Computed values

| crystal | symmetry | case | method | remark | energy difference ΔE with respect to the P3m1 arrangement having 24% dissimilar-atom pairs [meV per atom] |
|---|---|---|---|---|---|
| ScTi3Bi2P2 | P-3m1 | P3m1 order with 2% unlike pairs | AM05 | doubtful: it includes the strain energy of another functional's geometry | -8.660 |